r2SCAN gives MoPt2Zn in P4/mmm a modulus of the zinc nuclear quadrupole coupling e²Qq/h of 4.34 MHz and a frequency of the uppermost Zn NQR line of 1.30 MHz.
r2SCAN+rVV10 predicts that NdNpO2I2 in P4mm has an electron eff. mass (ab plane) of 6.3 mₑ and a conduction-band effective mass along c of 4.3 mₑ.
r2SCAN+rVV10 predicts that CoTe2Y5 in Pnma has a theoretical fundamental gap including spin–orbit effects of 0.00 eV.
r2SCAN predicts that NaO8PrW2 in C2/m has an electron band mass of 2.20 mₑ.
r2SCAN gives As2GaIn2Ni7 in C2/m a number of 4p electrons per arsenic atom in filled states of 3.6 and an occupied As 4p band center relative to the Fermi level of -4.07 eV.
r2SCAN predicts that Ba2GaH7O7 in C2/c has an effective mass mn* for electrons 2° away from [101] of 0.44 mₑ, a conduction-band effective mass along b of 0.45 mₑ and an effective mass mn* for electrons 9° away from [10−1] of 0.46 mₑ.
r2SCAN gives La3Rh9P2 in P-3m1 (remark: metallic, and in good metals electrons carry most of the heat) a ratio of bulk modulus to shear modulus of 4.34, a longitudinal acoustic velocity of 4.70 km s⁻¹, a transverse speed of sound of 1.97 km s⁻¹, a mean sound speed of 2.23 km s⁻¹, a Debye temp. of 257 K and a minimum lattice thermal conductivity of 0.72 W m-1 K-1.
HSE06 gives AcBa2MoO6 in P21/c a theoretical minimum vertical gap between the valence and conduction bands of 1.38 eV.
r2SCAN+rVV10 gives NPd2Sr8 in C2/m a total magnetic moment per atom of 0.08 Bohr magnetons per atom.
r2SCAN predicts that Ag2Ca3Mg7 in R-3m has a spectral reflectance R(λ) at 450 nm of 66 %, a spectral reflectance R(λ) at 550 nm of 75 %, a spectral reflectance R(λ) at 633 nm of 84 % and a spectral reflectance R(λ) at 650 nm of 84 %.
r2SCAN gives Ba4CaMg3 in Pmmm a bulk modulus B of 15 GPa.
r2SCAN predicts that CaRuBN in P4/nmm has a Js of 0.13 T and a spin polarization of the density of states at the Fermi level of -1 %.